Relaxed structures from a DFT study of an ordered monolayer of the phosphonic acid C6H6F9O3P (R-PO(OH)2 → RPO3H* + H*, R = 1H,1H,2H,2H-perfluorohexyl, H* on a surface anion) on bare α-Al2O3(0001)

They can include metastable forms, forms that only their symmetry keeps from distorting, and reference structures, such as a clean host or a free molecule. Many lattices were held, and may come from another functional. Learned potentials proposed many of the starting structures, and made any amorphous part.

A slab (24 Al, 12 C, 18 F, 12 H, 42 O and 2 P atoms), relaxed in rev-vdW-DF2 with the first 15 atoms held:
110
Lattice="1.7966 12.4468 0 -4.4914 1.5559 0 0 0 36" pbc="T T F"
Al -4.49 1.556 1
Al -0.897 4.668 1
Al -1.796 9.335 1
O -1.574 0.59 1.137
O -3.192 2.625 1.137
O -0.621 3.009 1.137
O -2.472 5.258 1.137
O 0.401 5.737 1.137
O -1.519 7.677 1.137
O 1.121 8.369 1.137
O -0.498 10.404 1.137
O -2.417 12.344 1.137
Al -3.592 4.149 2.002
Al 0.001 7.261 2.002
Al -0.897 11.929 2.002
Al -1.799 2.075 2.293
Al -2.693 6.746 2.301
Al 0.9 9.85 2.306
O -0.227 1.628 3.291
O -2.197 3.665 3.294
O -3.884 5.6 3.293
O -1.109 6.289 3.299
O -3.083 8.335 3.312
O -0.27 8.713 3.302
O -2.011 10.954 3.312
O 0.492 11.449 3.294
O -1.183 13.381 3.3
Al -0.906 4.669 4.177
Al -1.772 9.337 4.219
Al 1.783 12.445 4.151
Al -3.608 4.159 4.622
Al 0.028 7.256 4.636
Al -0.912 11.922 4.662
O -1.391 0.497 5.515
O -3.412 2.531 5.471
O -0.622 3.22 5.526
O -2.301 5.152 5.47
O 0.236 5.589 5.512
O -1.489 7.911 5.483
O -3.171 9.804 5.539
O -0.674 10.3 5.535
O -2.461 12.553 5.493
Al -1.856 2.109 6.423
Al -2.624 6.782 6.363
Al 0.89 9.803 6.485
Al -4.48 1.554 6.707
Al -0.94 4.635 6.783
Al -1.8 9.379 6.897
O -2.96 1.141 7.574
O -2.059 3.531 7.639
O -1.324 6.2 7.558
O -0.351 1.581 7.726
O -2.981 8.174 7.69
O -0.269 8.887 7.726
O -2.157 10.952 7.733
O 0.578 11.369 7.701
O 0.555 4.105 7.881
Al -0.065 7.225 8.193
H -0.995 1.394 8.457
H -3.601 6.373 8.468
H 1.057 10.995 8.498
Al -1.044 12.126 8.527
Al -3.358 4.01 8.673
O -2.325 12.673 9.819
O 0.208 12.67 9.863
O -2.486 5.15 9.967
O -0.293 6.638 9.956
O -3.773 2.84 10.071
P 1.659 12.473 10.378
H -3.239 7.699 10.603
P -1.596 6.156 10.677
O -2.415 7.438 11.109
H 0.004 10.781 11.787
H -0.401 4.564 11.906
C -1.011 5.432 12.213
C 1.559 12.28 12.162
H -2.965 11.667 12.412
C 0.835 10.962 12.49
H -0.788 0.703 12.554
H -3.716 1.404 12.594
H -2.943 4.471 12.603
H -0.339 6.151 12.71
C -2.14 4.988 13.155
F -1.514 9.484 13.391
F -1.311 2.804 13.513
H -2.575 5.849 13.68
C 0.235 10.994 13.877
F -0.736 11.985 13.939
F 0.409 8.62 14.065
C -1.582 4.001 14.165
C -0.468 9.657 14.266
F -0.384 4.463 14.672
F 1.178 11.299 14.828
F -3.707 3.255 14.86
F -2.697 7.902 15.192
C -2.517 3.701 15.374
C -1.009 9.549 15.727
F -1.858 1.457 15.794
F -1.91 10.549 15.938
F -2.72 4.887 16.027
F -0.815 7.177 16.06
C -1.709 8.191 16.074
C -2.025 2.656 16.419
F 0.019 9.69 16.611
F -0.83 3.081 16.928
F -4.16 1.922 17.256
F -2.247 8.278 17.308
C -2.959 2.396 17.647
F -2.366 1.465 18.431
F -3.136 3.519 18.376
